First-principles data

We ran HSE06 on a nearest-neighbor Hf_Al–H_i pair in wurtzite aluminum nitride (space group P63mc, no. 186) (charge -1, spin 1/2, about C1 symmetry, nucleus: Al with 4 N at 1.87 to 1.90 Å, 5.25 Å from the atom with the most spin) and found that its ²⁷Al nuclear quadrupole coupling constant (NQCC) is 2.29 MHz, its quadrupolar asymmetry parameter ηQ is 0.78, its spin-up minus spin-down electron count in the atom's Voronoi cell is 0.009 electrons, its spin-up minus spin-down s occupation in the atom's PAW sphere is 0.003 electrons and its p-orbital spin population in the atom's PAW sphere is 0.003 electrons.